Simulation summary

r²SCAN run on Nb5V (C2/m), (110) surface, 9.2 Å film finished: surface energy per unit area = 2.5 J m-2